Calculated properties

When Cs4ZrTe3Se (R3c) is calculated with r2SCAN+rVV10 with independent particles and HSE06's gap, the electronic permittivity by independent particles is 4.52, the Abbe number is 7.8, the spread of the onset of absorption between polarisations is 0.02 eV, the limiting solar efficiency of a film 500 nm thick is 2.8 % and the absorption coefficient at 589 nm is 0.00 per μm.